DFT results

Task: estimate the DFT-PBEsol result for the band of the Si-O stretch of OH bonded to Hf and Si (mixed with the motion of the slab's own bonds; one mode per cell) at the reacting site after the step O-H* + Hf(OMe)4 → O-Hf(OMe)3* + MeOH on hydroxylated α-cristobalite SiO2(101) (single silanols, 4.9 OH/nm²) (cell area 1.6 nm²) (remark: not checked against measurements; the product may have lower forms).
Answer: infrared intensity I_⊥ (per cell, field perpendicular to the surface plane) 48 km/mol

Task: estimate the DFT (LDA) result for tetragonal (P42/nmc) ZrO2 with Ce on 6.25% of the cation sites (clamped to the polar phase's (001) plane at 0% biaxial strain, in its own lowest orientation, one quasi-random Zr30Ce2O64 cell) (remark: not checked against measurements).
Answer: mean electronic dielectric constant 5.71

Q: What does CCSD(T)//ωB97X-D3(BJ) give for the gas-phase addition OsO4 + H2 → OsH(O)3(OH) (remark: not checked against measurements; a species has a lower, rearranged form)?
A: The heat of reaction ΔH at 298 K is 62.6 kJ mol⁻¹.

Task: estimate the DFT-PBEsol result for perovskite SrSnO3 ((110) film at 0% biaxial strain, space group P-1, pseudocubic axes a ≤ b, single domain at 0 K and fixed strain) (remark: not checked against measurements; functionals give different space groups).
Answer: lowest principal value of the static dielectric constant κ 15.8, middle principal value of the diagonalised static permittivity tensor 17.6 and static dielectric constant κ along the highest-permittivity principal axis 18.2

Task: estimate the r²SCAN + Boltzmann transport with a constant mean free path result for Pb3La4 in I-43d, cubic (r2SCAN lattice parameters and atomic positions) (remark: not checked against measurements; its Fermi surface is small, so slight doping could change this greatly; it has a gap, or nearly one, in some functional, so may be no metal).
Answer: [ρ(B) − ρ(0)]/ρ(0) (orbital, B ⊥ J, mean of three axes, Bλ = 100 T nm) 12 %, [ρ(B) − ρ(0)]/ρ(0) (orbital, B ⊥ J, mean of three axes, Bλ = 1000 T nm) 340 %, ordinary (orbital) longitudinal magnetoresistance averaged over three axes at a field–mean-free-path product of 100 T nm 1.8 % and ordinary (orbital) longitudinal magnetoresistance averaged over three axes at a field–mean-free-path product of 1000 T nm 12 %

Q: What does RPBE on r²SCAN geometries give for Co at the W position (Co_W) in tungsten carbide (WC) in P-6m2, hexagonal (remark: not checked against measurements)?
A: The solution energy of Co relative to bulk Co and bulk W is 2.61 eV.

Task: estimate the PBE0-D3(BJ)//ωB97X-D3(BJ) result for the gas-phase dissociative electron attachment e⁻ + CF3CH2CF3 → CF3CHCF3⁻ + H (parent molecule: 1,1,1,3,3,3-hexafluoropropane) (remark: not checked against measurements).
Answer: thermodynamic energy threshold E_thr at 0 K 1.86 eV

Task: estimate the HSE06 on r²SCAN geometries result for an O atom (bonded to 1 In and 3 Zn; 3.94 Å from the defect) at an O vacancy (charge 0; the missing O was bonded to 3 In; nearest metals In at 1.8 Å, In at 1.9 Å, In at 2.3 Å, Zn at 3.1 Å and Zn at 3.2 Å) in amorphous InZnO_x (In/Zn = 1/5) (remark: such values missed their lab check; a learned potential made the glass).
Answer: NQCC C_Q for ¹⁷O -2.82 MHz

Task: estimate the r²SCAN with semicore states result for an O atom (bonded to 2 In and 1 Zn at 1.86 to 2.06 Å) in melt-quenched amorphous InGaZnO4 (quench rate 270 K/ps) (defect-free quenched configuration #4) (remark: such values missed their lab check; a learned potential made the glass).
Answer: NQCC C_Q for ¹⁷O 5.34 MHz

Q: What does scalar-relativistic PBE0 give for the sodium–aluminum neutral-atom pair in isolation (pair energy minus the sum of the isolated-atom energies, lowest state found) (remark: not checked against measurements)?
A: The interatomic potential energy U(r) at r = 2.4 Å is -0.135 eV and the interatomic potential energy U(r) at r = 2.6 Å is -0.450 eV.

Q: What does HSE06-D3(BJ)//r²SCAN+rVV10 give for the etch step (*Ge)2GeF2 + H(g) → (*Ge)GeHF2 + *Ge• (H• breaking the Ge-Ge back bond; once the site has reacted with 1 F2) on Si0.5Ge0.5(100)-(2×1) with its dimer atoms each bearing one F (1.22 nm² surface cell) (remark: not checked against measurements; its electronic state is in doubt; one random arrangement of the alloy)?
A: The reaction energy referenced to the separated reactants is -1.27 eV.

Q: What does LAK on r²SCAN geometries give for an O atom (bonded to 2 Ga and 2 Zn; 3.25 Å from the defect) at interstitial H (charge +1; as a hydroxyl; nearest metals Ga at 2.5 Å, Zn at 2.6 Å, Ga at 2.8 Å, Ga at 3.4 Å and Zn at 3.5 Å) in amorphous GaZnO_x (Ga/Zn = 5/1) (remark: such values missed their lab check; a learned potential made the glass; includes a lasting rearrangement of the glass)?
A: The NQCC C_Q for ¹⁷O is 2.13 MHz.